First-principles data

When a-As27Ge18Sb10Te36.9Se8.1 is calculated with HSE06 (remark: a learned potential made the glass), the theoretical gap without tail states is 1.45 eV.

We ran HSE06 on a-As24Ga11.5Te39.3S25.2 (remark: a learned potential made the glass) and found that its theoretical gap without tail states is 1.48 eV.

We ran HSE06 on amorphous Ge35Si15Se39Te11 (remark: a learned potential made the glass) and found that its theoretical gap without tail states is 1.83 eV.

When a-Ge33Te67 is calculated with HSE06 (remark: a learned potential made the glass), the theoretical gap without tail states is 1.23 eV.